Computed values

## MgHfNi$_{2}$ in Fm-3m
RPA@r²SCAN results
ΔH$_{f}$: -0.33 eV atom⁻¹

## Ba2AuAs in Fm-3m
DFT (PBEsol) results
ΔH$_{f}$: -0.95 eV atom⁻¹

## MgHg$_{2}$Zn$_{2}$S$_{5}$ in R3m
AM05 results
remark: doubtful: it includes the strain energy of another functional's geometry
ΔH$_{f}$: -0.59 eV atom⁻¹

## Mg2PtCu in P4/mmm
PET-MAD-S 1.6 (machine-learned potential) results
remark: doubtful: it relaxed to a cell whose proportions differ from the given one's by over 8%
ΔH$_{f}$: -0.52 eV atom⁻¹

## Ti$_{6}$Al$_{2}$P in P-62m
r2SCAN meta-GGA results
ΔH$_{f}$: -0.62 eV atom⁻¹

## Ba2AuBi in Fm-3m
HSE06 hybrid DFT results
ΔH$_{f}$: -0.97 eV atom⁻¹

## Cu$_{2}$SnSSe$_{2}$ in Cmc2$_{1}$
r2SCAN meta-GGA results
ΔH$_{f}$: -0.35 eV atom⁻¹

## Ta$_{4}$GeSn$_{3}$ in P-43m
r²SCAN+rVV10 results
ΔH$_{f}$: 1.47 eV atom⁻¹